{"compound": "ordered Sr4Te1.5Se1.5", "space_group": "C2/m, no. 12", "method": "SOGGA11", "theoretical band gap [eV]": 0.00}
{"compound": "LaZn2GaGe", "space_group": "Cmme, no. 67", "system": "Ni replacing Ge, substituted fraction x = 1/6", "method": "PET-OMat-S (machine-learned potential)", "substitution energy [eV]": 0.18}
{"compound": "LaPt4Zn", "space_group": "F-43m, no. 216", "system": "Ag replacing Pt, substituted fraction x = 1/16", "method": "hybrid DFT (HSE06)", "remark": "doubtful: this method may have relaxed the cell to another structure than the given one", "density of states within about 0.4 eV of the Fermi level [states/eV per atom]": 0.278}
{"compound": "Al7P3As4", "space_group": "R3m, no. 160", "system": "Si replacing Al (site 2 of 7), substituted fraction x = 1/21", "method": "DFT (r2SCAN)", "lattice constant a [Å]": 3.953, "lattice constant c [Å]": 67.57, "mean distance from the doped site to its 4 nearest neighbours [Å]": 2.359, "change in volume per atom [%]": -0.398}
{"compound": "Y3Pd2(100)", "space_group": "P4/mbm, no. 127", "system": "11.5 Å thick layer", "method": "MS-PBEl", "work function [eV]": 3.19}
{"compound": "K2Ca2PAs", "space_group": "P4mm, no. 99", "system": "Si replacing As, substituted fraction x = 1/4", "method": "DFT (r2SCAN)", "lattice constant a [Å]": 5.058, "lattice constant c [Å]": 7.650, "mean distance from the doped site to its 5 nearest neighbours [Å]": 3.070, "change in volume per atom [%]": 1.020}
{"compound": "LaTa6Sn6", "space_group": "P6/mmm, no. 191", "system": "neutral Sn monovacancy (site 1 of 3), pure-element reservoirs, 26-atom supercell", "method": "MACE-MPA-0 (machine-learned potential)", "formation energy [eV]": 2.87}
{"compound": "Nb3MoCoNiCu2", "space_group": "Pmm2, no. 25", "method": "DFT (r2SCAN)", "volume [Å³ per atom]": 14.4}
{"compound": "Nb2Rh2InSb", "space_group": "I-42d, no. 122", "method": "MGGAC", "hole mass (harmonic mean over directions) [m_e]": 0.297}
{"compound": "In2ZrSe3", "space_group": "P21/m, no. 11", "method": "sX-LDA", "remark": "doubtful: the gap is so narrow that the bands may be crossed or inverted", "theoretical smallest direct gap [eV]": 0.086}
{"compound": "BiO2", "space_group": "P-1, no. 2", "system": "Ir replacing Bi (6-fold site), substituted fraction x = 1/12", "method": "CAM-B3LYP", "theoretical gap between filled and empty levels [eV]": 3.675, "net spin moment of the cell [μB]": 2, "largest spin moment on one atom [μB]": 1.069}
{"compound": "LaPd2SbP", "space_group": "Cmme, no. 67", "system": "Li replacing Pd (5-fold site), substituted fraction x = 1/12", "method": "hybrid DFT (HSE06)", "substitution energy [eV]": 0.87}
{"compound": "Zr3PdNiCuAl3", "space_group": "P-6", "system": "neutral Zr interstitial, 27-atom cell, from the pure elements", "method": "BEEF-vdW", "remark": "doubtful: it includes the strain energy of another functional's geometry", "formation energy [eV]": 5.18}
{"compound": "MnCo2Al", "space_group": "P4/mmm", "method": "r²SCAN+rVV10", "density of states within about 0.4 eV of the Fermi level [states/eV per atom]": 0.645, "spin polarisation near the Fermi level [%]": 24.19, "largest spin moment on one atom [μB]": 3.028}
{"compound": "RuRhZnSn", "space_group": "F-43m, no. 216", "method": "r²SCAN+rVV10", "formation energy [eV per atom]": -0.36}
{"compound": "NbIrCo(10-10)", "space_group": "P63/mmc, no. 194", "system": "10.9 Å thick layer", "method": "DFT (PBEsol)", "density of states within about 0.2 eV of the Fermi level [states/eV per atom]": 0.755}
{"compound": "AlGeTe3", "space_group": "Cmc21, no. 36", "system": "2D sheet, 1L", "method": "DFT-LDA", "work function [eV]": 5.08}
{"compound": "Sc5InAl2", "space_group": "I4/mcm, no. 140", "system": "Lu replacing Sc (6-fold site), substituted fraction x = 1/20", "method": "DFT (r2SCAN)", "substitution energy [eV]": 0.18}
{"compound": "Rh4Sn3As", "space_group": "Pm, no. 6", "system": "Ni replacing Rh (next to 1 As, 2 Rh and 5 Sn), substituted fraction x = 1/16", "method": "DFT (PBEsol)", "density of states within about 0.4 eV of the Fermi level [states/eV per atom]": 0.433}
{"compound": "Ti2Pt2Se5Te3", "space_group": "P3m1", "system": "neutral Se vacancy (site 4 of 5), 36-atom cell", "method": "DFT-LDA", "density of states within about 0.4 eV of the Fermi level [states/eV per atom]": 0.599, "net spin moment of the cell [μB]": 0.002, "largest spin moment on one atom [μB]": 0.001}
{"compound": "Fe8Pt", "space_group": "I4/mmm, no. 139", "method": "PET-OMat-S (machine-learned potential)", "volume [Å³ per atom]": 12.3}
{"compound": "Li2ReI6", "space_group": "P-31m", "method": "PBEsol+SOC", "remark": "not the ground state", "largest spin moment on one atom [μB]": 2.080, "largest orbital moment on one atom, in size [μB]": 0.069}
{"compound": "Cs2TeCl4I2", "space_group": "I4/mmm", "system": "(101) surface, 12.5 Å film", "method": "HISS+SOC", "theoretical smallest direct gap [eV]": 2.774}
{"compound": "SrCuMnSe3", "space_group": "P21/m, no. 11", "system": "neutral Sr monovacancy, pure-element reservoirs, 24-atom supercell", "method": "PET-OMat-S (machine-learned potential)", "formation energy [eV]": 3.70}